DFT results

We ran rev-vdW-DF2 on solid Be4(NO3)6O (molecular crystal, space group Pa-3, 8 formula units per primitive cell) (remark: this method missed its lab check on differences between like compounds; probably too high, as the crystal has no thermal expansion or disorder) and found that its ΔS_sub(298 K, 1 bar) is 241 J/(mol K).
We ran rev-vdW-DF2 on solid Ti(C18H15As)2Cl4 (C18H15As has SMILES c1ccc([As](c2ccccc2)c2ccccc2)cc1) (molecular crystal, space group P-1, 1 formula unit per primitive cell, an ordered model of a disordered crystal) (remark: this method missed its lab check on differences between like compounds; probably too high, as the crystal has no thermal expansion or disorder; a very soft mode may overstate the entropy and pressure) and found that its ΔS_sub(298 K, 1 bar) is 352 J/(mol K).
We ran rev-vdW-DF2 on the sublimation 1/2 Ga2(C5H10N)2(Me)4(s) → GaC7H16N(g) (C5H10N has SMILES [NH-]C1CCCC1) (molecular crystal, space group P21, hypothetical packing copied from the Al analogue) (remark: this method missed its lab check on differences between like compounds; probably too high, as the crystal has no thermal expansion or disorder) and found that its ΔS_sub(298 K, 1 bar) is 248 J/(mol K).
We ran rev-vdW-DF2 on the sublimation 1/2 Ga2(C5H4N)2(Me)4(s) → GaC7H10N(g) (C5H4N has SMILES [c-]1ccccn1) (molecular crystal, space group C2/c, 4 formula units per primitive cell, an ordered model of a disordered crystal) (remark: this method missed its lab check on differences between like compounds; probably too high, as the crystal has no thermal expansion or disorder) and found that its ΔS_sub(298 K, 1 bar) is 228 J/(mol K).